| formula | case | functional | remark | quartet-state electronic energy with respect to the sextet state [eV] |
|---|---|---|---|---|
| gaseous Fe(iPr-amd) | name: (N,N'-diisopropylacetamidinato)iron | PBE0-D3(BJ)//ωB97X-D3(BJ) | the quartet is spin-contaminated, so the true gap may differ much; a ground state's spin is unsure | 0.31 |
| gaseous Re(NH2)⁻ | sextet, anion of: amidorhenium | ωB97M-V//ωB97X-D3(BJ) | a structure keeps a stray imaginary mode | 0.59 |
| gaseous Mo(C4H6)⁻ | sextet, anion of: (butadiene)molybdenum | r²SCAN-D4//ωB97X-D3(BJ) | a ground state's spin is unsure | 0.01 |
| gaseous FeCl2(CO)2⁺ | sextet, cation of: dicarbonyldichloroiron | ωB97M-V//ωB97X-D3(BJ) | a ground state's spin is unsure | 0.29 |
| gaseous FeS⁺ | sextet, cation of: iron monosulfide | r²SCAN-D4//ωB97X-D3(BJ) | the quartet is spin-contaminated, so the true gap may differ much; a ground state's spin is unsure | 0.44 |
| gaseous FeBr2(CO)⁺ | sextet, cation of: dibromo(carbonyl)iron | r²SCAN-D4//ωB97X-D3(BJ) | the quartet is spin-contaminated, so the true gap may differ much | 0.77 |
| gaseous MoH(CO) | name: carbonylhydridomolybdenum | B2GP-PLYP-D3(BJ)//ωB97X-D3(BJ) | - | 0.16 |
| gaseous FeOF2⁻ | sextet, anion of: difluorooxoiron | r²SCAN-D4//ωB97X-D3(BJ) | the quartet is spin-contaminated, so the true gap may differ much | 0.37 |